Computed values

compound	case	functional	remark	¹⁷O C_Q [MHz]	quadrupolar asymmetry parameter η_Q
am-InGaZnO4	O atom (bonded to 2 Ga and 1 Zn at 1.79 to 1.96 Å), defect-free, quenched sample 1	DFT (r2SCAN)	such values missed their lab check; a learned potential made the glass	4.93	0.65